RhPdSi [F4̄3m]
functional: DFT (r2SCAN)
ΔEf: -0.76 eV atom⁻¹

rocksalt lead(II) selenide
functional: HSEsol
ΔEf: -0.60 eV atom⁻¹
experiment: formation enthalpy = -99.5 kJ/mol (298.15 K, recalculated from 473-573 K data, electrochemical cell)

Hf2N2Te [C2/c]
functional: hybrid DFT (HSE06)
ΔEf: -1.56 eV atom⁻¹

Cu₂Ni₂Mo₃O₁₂ [C2/c]
functional: r²SCAN+U
ΔEf: -1.55 eV atom⁻¹

SnPO₄ [P2₁/c]
functional: DFT (r2SCAN)
ΔEf: -2.13 eV atom⁻¹

Sr₁₅Ti₁₆SnO₄₈ [Cm]
functional: hybrid DFT (HSE06)
ΔEf: -3.21 eV atom⁻¹

Ti₂VN₃ [C2/m]
functional: revTPSS
ΔEf: -1.59 eV atom⁻¹

RbLaO₂ [P6₃/mmc]
functional: r²SCAN+rVV10
ΔEf: -2.89 eV atom⁻¹

BaFeO₂F [P3₁21]
functional: hybrid DFT (HSE06)
ΔEf: -2.65 eV atom⁻¹

Ti₂Nb₁₁B₁₁O₄₈ [C2]
functional: r²SCANh
ΔEf: -2.81 eV atom⁻¹

ZnHf₃V₈O₂₄ [P1̄]
functional: hybrid DFT (HSE06)
ΔEf: -2.74 eV atom⁻¹

Mg₃₂TeSe₂₅S₆ [P3m1]
functional: DFT (r2SCAN)
ΔEf: -1.49 eV atom⁻¹